Computed values

MnTe2 (P-3m1) was studied in BEEF-vdW, where its formation energy equals -0.24 eV per atom. Measurements on MnTe2 (Pa-3) find a formation enthalpy of -30 kcal/mol, or -0.434 eV/atom (298 K).
Within PET-OMAD-S (machine-learned potential), cubic AgIn₂ (#225) is found to have a formation energy of -0.03 eV per atom.
monoclinic CdHg₂BeS₄ (#8) was studied in r2SCAN+rVV10 (remark: doubtful: it includes the strain energy of another functional's geometry), where its formation energy equals -0.60 eV per atom.
CsCP (R3m) was studied in RPA@r2SCAN, where its formation energy equals 0.30 eV per atom.
Within r²SCAN, hexagonal LaSbAs (#187) is found to have a formation energy of -0.83 eV per atom.
Within LAK, monoclinic Ca₄Ir₂PdPtZn₂ (#8) (remark: doubtful: it includes the strain energy of another functional's geometry) is found to have a formation energy of -0.67 eV per atom.
rhombohedral SrThCl₆ (#148) was studied in HSE06, where its formation energy equals -2.46 eV per atom.
Within PBEsol, orthorhombic HfVPt₂ (#74) is found to have a formation energy of -0.58 eV per atom.